Computed values

cubic Li3ScP2 (Ia-3, #206) (no spin) was studied in r2SCAN, where its enthalpy of formation equals -1.07 eV per atom. tetragonal RuTcO4 (P-42_1m, #113) was studied in SCAN, where its enthalpy of formation equals -1.48 eV per atom. Within r2SCAN+rVV10, monoclinic Ga2Ge3Bi5 (Pm, #6) is found to have an enthalpy of formation of 0.05 eV per atom. Within r2SCAN, orthorhombic VMoC (Pmn2_1, #31) is found to have an enthalpy of formation of -0.39 eV per atom. Within r2SCAN, trigonal Sc2GaO4 (P-3, #147) is found to have an enthalpy of formation of -3.13 eV per atom. Sc2V3O6 (Pnma) was studied in r2SCAN+U, where its enthalpy of formation equals -2.89 eV per atom. ZnBe2S3 (Cc) was studied in r2SCAN+rVV10, where its enthalpy of formation equals -1.14 eV per atom. monoclinic NiW2O6 (P2_1/c, #14) was studied in HSE06, where its enthalpy of formation equals -1.92 eV per atom. Mg3SiPN5 (P21) was studied in r2SCAN+rVV10, where its enthalpy of formation equals -1.26 eV per atom. tetragonal Tb2FeNiC2 (P4_2/mnm, #136) was studied in r2SCAN, where its enthalpy of formation equals -0.40 eV per atom. monoclinic HfIrSiTe6 (P2/m, #10) was studied in r2SCAN+rVV10, where its enthalpy of formation equals -0.47 eV per atom. Within r2SCAN, monoclinic Ca3MoO5 (P2_1, #4) is found to have an enthalpy of formation of -2.78 eV per atom. Within r2SCAN, NbSn (C2/m) (no spin) is found to have an enthalpy of formation of -0.09 eV per atom. Ti3AlP4 (P-3m1) was studied in r2SCAN+rVV10, where its enthalpy of formation equals -1.08 eV per atom. Within r2SCAN, monoclinic LiSm2YTe5 (P2/c, #13) is found to have an enthalpy of formation of -1.63 eV per atom. monoclinic Sc6Ge (C2/c, #15) was studied in r2SCAN, where its enthalpy of formation equals -0.29 eV per atom. cubic Al4SbAs3 (P-43m, #215) was studied in r2SCAN+rVV10, where its enthalpy of formation equals -0.48 eV per atom. cubic Fe4Ru7CuSn4 (P-43m, #215) was studied in r2SCAN, where its enthalpy of formation equals -0.08 eV per atom. rhombohedral NaMg5Ni2O8 (R-3m, #166) was studied in r2SCAN+U, where its enthalpy of formation equals -2.38 eV per atom. Ba4Si23 (Pm-3n) was studied in r2SCAN, where its enthalpy of formation equals -0.13 eV per atom. trigonal PdIn2SiSe6 (P-3m1, #164) was studied in r2SCAN+rVV10, where its enthalpy of formation equals -0.40 eV per atom. Within r2SCAN+U, tetragonal SrLaFeReO6 (P4/mmm, #123) is found to have an enthalpy of formation of -2.59 eV per atom. Within r2SCAN+rVV10, MgAlSb (P-3m1) is found to have an enthalpy of formation of -0.27 eV per atom. monoclinic Na4B2O5 (C2/c, #15) was studied in r2SCAN, where its enthalpy of formation equals -2.26 eV per atom.